formula	case	functional	remark	in-plane IR intensity per cell (x + y) [km/mol]
SiO2(101) (α-cristobalite, 4.9 single silanols/nm²)	band of the antisymmetric C-H stretch of CH3 bonded to C (one mode per cell) at the reacting site after the step Hf-O-H* + ZnEt2 → Hf-O-ZnEt* + C2H6 (earlier: HfCl4 binds at O-H and loses Cl as HCl, then H2O replaces the grafted group's Cl with OH, releasing HCl (three times)), slab model with a cell area of 1.6 nm²	DFT (PBEsol)	not checked against measurements; another conformer than in r2SCAN+rVV10; the product may have lower forms; rough, from few k-points	23